DFT results

At the PBE level, the (110) surface of cubic AlSb (6.6 Å thick layer) shows a surface energy of 0.57 J/m².

According to RPBE, the (0001) surface of Hf1 Ni3 (P6_3/mmc, No. 194) (6.4 Å thick layer) (remark: doubtful: it includes the strain energy of another functional's geometry) has a surface energy of 2.15 J/m².